{"formula": "aminated monoclinic HfO2(001) (bridging NH2: 3.8 nm⁻², bridging OH: 3.8 nm⁻²)", "case": "O atom (bonded to H and C; donating an H bond to O) of intact adsorbed acetic acid, coverage 0.95 per nm²", "xc": "r²SCAN+rVV10", "remark": "the surface is metastable, as it has a lower form; at best metastable, as a reacted form is lower; a bond of the surface opens", "bond length O-H [Å]": 0.98, "bond length O-C [Å]": 1.40, "hydrogen-bond length from H to its acceptor (donated to O) [Å]": 2.07, "height above the adsorbate-free surface's top heavy atom [Å]": 1.6}
{"formula": "amorphous mixed oxide of indium, gallium and zinc in the atomic proportions 1:1:4", "case": "O atom (bonded to 2 Ga and 1 Zn; 2.77 Å from the defect) at an O vacancy holding one H (charge -1; as H on metal; the missing O was bonded to 1 In, 1 Ga and 2 Zn; nearest metals Zn at 1.6 Å, In at 1.6 Å, Zn at 2.1 Å, Zn at 2.4 Å and Ga at 2.9 Å)", "xc": "HSE06 on r²SCAN geometries", "remark": "such values missed their lab check; a learned potential made the glass; it may ionize in a larger cell; metals trap two of the electrons, and in HSE06 such forms are almost never as stable as charge +1", "quadrupole coupling C_Q of ¹⁷O [MHz]": 5.07}